Task: estimate the HSE06 hybrid DFT result for O vacancy with added F near the amorphous Al2O3/amorphous SiO2 interface (0.5 Å into the amorphous SiO2 from interface 1) (remark: one site in one model; a lower state of another sort isn't counted; includes a wider rearrangement of the stack; not checked against measurements).
Answer: binding energy (positive if bound) relative to interstitial F 4.7 Å into the amorphous SiO2 (Fermi level at the VBM of amorphous Al2O3) 5.03 eV